Computed values

At the rev-vdW-DF2 level, gaseous Sn3(Me)6S3 (from the P43212 crystal, 4 f.u. per primitive cell) shows a lowest harmonic vibrational frequency of 44 cm⁻¹.
According to rev-vdW-DF2, gaseous TaC13H31O5, the monomer of Ta2(OiPr)8(OMe)2 (from the P-1 crystal, 1 f.u. per primitive cell) has a lowest harmonic vibrational frequency of 8 cm⁻¹.